Simulation summary

W on Ga's site near the interface of amorphous SiO2 on β-Ga2O3(-201) (site 2.6 Å deep in the β-Ga2O3 layer from interface 1) was studied in HISS (remark: one site in one model), where its charge transition level (CTL) +3/+2 with the β-Ga2O3 VBM set to zero equals 2.06 eV, its charge transition level (CTL) +2/+1 with the β-Ga2O3 VBM set to zero equals 3.47 eV and its charge transition level (CTL) +1/0 with the β-Ga2O3 VBM set to zero equals 4.54 eV.
Within HISS, N on O's site near the interface of amorphous Al2O3 on β-Ga2O3(-201) (site 3.3 Å deep in the β-Ga2O3 layer from interface 1) (remark: one site in one model; a metastable level in HSE06; the same calculation in HSE06 missed its lab check) is found to have a charge transition level (CTL) +3/+2 with the β-Ga2O3 VBM set to zero of 1.41 eV, a charge transition level (CTL) +2/+1 with the β-Ga2O3 VBM set to zero of 2.93 eV and a charge transition level (CTL) +1/0 with the β-Ga2O3 VBM set to zero of 1.68 eV.